At the r²SCAN level, a C vacancy with added 4 H near the interface of nitrided SiO2 on the polar faces of 4H-SiC (3.8 Å into the 4H-SiC from interface 1, the Si face, (0001), of 4H-SiC against nitrided SiO2) (remark: one site in one model; not checked against measurements) shows a passivation reaction energy (negative if exothermic) exchanging atoms with H2 molecules (Fermi level at mid-gap of 4H-SiC) of -0.50 eV.
At the HISS level, C_O with added H near the a-HfO2/a-In2O3 interface (distance from interface 1 into the amorphous In2O3: 6.4 Å) (remark: one site in one model; includes a wider rearrangement of the stack; an unsure charge correction; its depth differs with its charge; not checked against measurements) shows a passivation reaction energy (negative if exothermic) exchanging atoms with H2 molecules (Fermi level at mid-gap of amorphous In2O3) of -2.42 eV.
At the HISS level, N on O's site with added H near the interface of amorphous Al2O3 on amorphous InGaZn4O7 (0.3 Å into the amorphous Al2O3 from interface 1) (remark: one site in one model; includes a wider rearrangement of the stack; not checked against measurements) shows a passivation reaction energy (negative if exothermic) exchanging atoms with H2 molecules (Fermi level at mid-gap of amorphous InGaZn4O7) of -2.28 eV.
At the r²SCAN level, V_Si + 4 H near the HfO2/Si(001) interface (in the silicon, 3.1 Å away from interface 1 with HfO2, top (001) face) (remark: one site in one model; includes a wider rearrangement of the stack; its rebonding leaves an atom further out short of a bond; not checked against measurements) shows a passivation reaction energy (negative if exothermic) exchanging atoms with H2 molecules (Fermi level at mid-gap of Si) of -2.34 eV.
According to HISS, Mg on Ga's site with added H near the interface of Si3N4 on the polar faces of GaN (at a depth of 0.9 Å in GaN, measured from interface 1 between its Ga face (0001) and Si3N4) (remark: one site in one model; its depth differs with its charge; not checked against measurements) has a passivation reaction energy (negative if exothermic) exchanging atoms with H2 molecules (Fermi level at mid-gap of GaN) of -1.93 eV.